Simulation summary

hexagonal calcium dihydride, started as Cmcm
functional: r²SCAN
calculated band gap: 1.13 eV

NbWSi2C4 (No. 156)
functional: r²SCAN
calculated band gap: 0.00 eV